When the reaction Rh(C2H4)F5* → RhF5* + C2H4* on Rh(111) is calculated with rev-vdW-DF2, the TS Rh···C distance (bond cleavage) is 3.01 Å, the transition-state imaginary-mode wavenumber with immobile slab atoms, sign dropped is 126 1/cm, the net Bader charge of the adsorbate at the transition state is -1.09 e and the ΔZPE‡ (forward) is -0.11 eV.

We ran rev-vdW-DF2 on the conversion of adsorbed Rh(CH2CHCH2)2 and adsorbed hydrogen into adsorbed Rh(CH2CHCH2) and adsorbed CH3CHCH2 on Al/Rh-terminated RhAl(110) and found that its TS Rh···C distance (bond cleavage) is 2.29 Å, its dTS(C-H), forming bond is 1.47 Å, its transition-state imaginary-mode wavenumber with immobile slab atoms, sign dropped is 684 1/cm, its net Bader charge of the adsorbate at the transition state is -0.75 e and its ΔZPE‡ (forward) is 0.04 eV.